Calculated properties

m-HfO2, V(O)-Nb(Hf), O site, CN = 3 (Hf), d_avg = 2.08 Å, M = 0 μB (q = +3), 1 μB (q = +2) / HSE (remark: the pair isn't bound at some charges; such energies were too low in their lab check) / vertical emission energy for radiative electron capture at charge state +3 1.54 eV / E_abs for electron photoemission to the conduction band from q = +2 (vertical) 3.75 eV
wurtzite GaN [P63mc], B on Ga's site next to a vacancy of Ga, net spin 1 μB at charge +2 and 0 μB at charge +1, in a metastable form at charge +1 / r²SCAN (remark: the same atoms are lower as another defect; the spin is unsure; may be a broken-symmetry spin state; one charge would lose its carrier to a band; such energies were too low in their lab check) / vertical emission energy for radiative electron capture at charge state +2 1.91 eV / vertical valence-band-to-defect transition energy, initial charge +2 0.45 eV